Simulation summary

With PBE0, we obtain for In4As3P [No. 215] (uniaxially strained by +2.25% along [001], zero transverse strain) a calculated energy band gap of 0.0 eV. With PET-OMat-S (machine-learned potential), we obtain for rutile TiO2 (+1.2% isotropic strain within the (001) plane) a strain energy per atom of 3.166 meV atom⁻¹ and an avg. in-plane stress (+ = tension) of 3.895 GPa.